First-principles data

Compound, System, Functional, Remark, Result
clean molybdenum (110) surface, "tetrakis(dimethylamido)hafnium adsorbed on a full inhibitor layer of aniline (bound by aniline → C6H6N* + ½ H2; 2.6 per nm²), less one molecule per cell,, 1.54 nm² cell", transition-state theory on r2SCAN+rVV10, not checked against measurements; with estimated vibrations, activation energy for molecular desorption from the Arrhenius equation at 250 °C 1.00 eV; log10 of the attempt frequency for molecular desorption in s⁻¹ at 250 °C 19.1; log10 of the molecular desorption rate constant in s⁻¹ at 150 °C 7.2; log10 of the molecular desorption rate constant in s⁻¹ at 250 °C 9.5; log10 of the molecular desorption rate constant in s⁻¹ at 350 °C 11.0
the reaction Al(acac)(CH3)2* → Al(CH3)2* + acac* on Rh(111), acac: acetylacetonate, harmonic transition-state theory on rev-vdW-DF2, this method missed its lab check on barriers, base-10 logarithm of the per-site reverse rate constant in s⁻¹ at 300 °C and unit coverages 10.7; log10 of the reaction probability per incident gas molecule at 300 °C 0.0